Calculated properties

Q: What does PBEsol + dilute-defect thermodynamics give for one extra Sc atom in Al₂Sc (Fd-3m) (in an Al site, the original Al pushed off it) (remark: not checked against measurements)?
A: The effective formation energy at low temperature (stoichiometric crystal) is 4.35 eV.